Calculated properties

1. rhombohedral LiBa4B3N6 (R3m, No. 160): r2SCAN meta-GGA net magnetization 0.00 Bohr magnetons per atom
2. hexagonal Ca5Sb3As (P6_3/mcm, No. 193): r2SCAN meta-GGA net magnetization 0.00 Bohr magnetons per atom
3. CoRuBe6 (P4/mmm): r2SCAN meta-GGA net magnetization 0.00 Bohr magnetons per atom
4. rhombohedral Rb5(AsO4)(ClO4)2 (R3m, No. 160): r²SCAN+rVV10 net magnetization 0.00 Bohr magnetons per atom
5. orthorhombic Nb2WPd (Cmmm, No. 65): r2SCAN meta-GGA net magnetization 0.00 Bohr magnetons per atom
6. hexagonal ordered Cs0.5Rb0.5Te (P-62m, No. 189): r2SCAN meta-GGA net magnetization 0.00 Bohr magnetons per atom
7. orthorhombic CoRhP (Pnma, No. 62): DFT (PBE) net magnetization 0.06 Bohr magnetons per atom
8. hexagonal caesium tin iodide (P6_3, No. 173): HSE06 hybrid DFT net magnetization 0.00 Bohr magnetons per atom
9. orthorhombic CoAlB (Cmcm, No. 63): r2SCAN meta-GGA net magnetization 0.00 Bohr magnetons per atom
10. TlCuHfSe3 (Cmcm): DFT (PBE) net magnetization 0.00 Bohr magnetons per atom
11. V5B4S4 (P2/m): DFT (PBE) net magnetization 0.00 Bohr magnetons per atom
12. tetragonal LaCrSb2 (P4/nmm, No. 129): DFT (PBE) net magnetization 0.00 Bohr magnetons per atom